ZnGe₀.₅Sn₀.₅As₂ in I4̄2d, No. 122, disordered solid solution by r2SCAN+rVV10 -> average nearest-neighbor distance d(Sn–As) 2.60 Å, average nearest-neighbor distance d(Ge–As) 2.45 Å
Pt0.857Ir0.143S2 in P-3m1, random alloy by r2SCAN+rVV10 -> average nearest-neighbor distance d(Pt–S) 2.39 Å, average nearest-neighbor distance d(Ir–S) 2.37 Å
In3.833Sc2.167WO12 in R-3, random alloy by r²SCAN -> average nearest-neighbor distance d(In–O) 2.19 Å, average nearest-neighbor distance d(Sc–O) 2.15 Å
CuIn₀.₂₅Al₀.₇₅S₂ in I4̄2d, No. 122, disordered solid solution by r²SCAN -> average nearest-neighbor distance d(Al–S) 2.27 Å, average nearest-neighbor distance d(In–S) 2.46 Å